We ran DFT (LDA) on a two-dimensional (2D) nanosheet of PdNa2Cl6 (R-3, rhombohedral) (1L nanosheet) and found that its electron affinity χ is 6.1 eV.
When a two-dimensional (2D) nanosheet of ScPS4 is calculated with DFT (LDA), the electron affinity χ is 4.8 eV.